| Formula | Space group | System | Functional | Remark | Mean electron effective mass [electron masses] |
|---|---|---|---|---|---|
| AlIn3Ga2Sb6 | P1 | - | r²SCAN | - | 0.03 |
| LiAgCl2 | P4/mmm | - | GGA-PBE | - | 0.30 |
| Pd2Se2TeS | P21 | - | GGA-PBE | doubtful: it relaxed to a cell whose proportions differ from the given one's by over 8% | 0.98 |
| SnPtS4 | - | 2D form | GGA-PBEsol | - | 0.56 |
| ScBiO2Se | Cmcm | - | GGA-PBEsol | - | 0.51 |
| CdGeCl6 | - | 2D form | GGA-PBE | - | 2.75 |
| ZrGe2Si3O12 | P1 | - | r²SCAN | - | 0.59 |
| Ge3Sn2SiN8 | Pm | - | GGA-PBEsol | - | 0.23 |